Simulation summary

Formula; System; Method; Net Bader charge on the adsorbate [e]; Work function change on adsorption [eV]; Highest harmonic wavenumber of the adsorbate [cm-1]
CH3 adsorbed on Rh(111) already carrying 11.9 F adatoms per square nanometre; A = 1.01 nm²; rev-vdW-DF2; 0.16; -0.29; 3080